Calculations on a 2D sheet of ordered W0.5Mo0.5S1.5Se0.5 (space group Cm, no. 8) (layer count 1) with PBE+D3(BJ) yield a cleaving energy of 0.55 J/m².
With PBE+D3(BJ), we obtain for a sheet of TaWS4 (space group Cm) (1 layer) a cleaving energy of 0.59 J/m².
With vdW-DF-C09, we obtain for a 2D sheet of r-boron nitride (number of layers: 2) a cleaving energy of 0.63 J/m².
Calculations on a sheet of HfTaSe4 (space group C2/m) (1 layer) with DFT-LDA yield a cleaving energy of 0.35 J/m².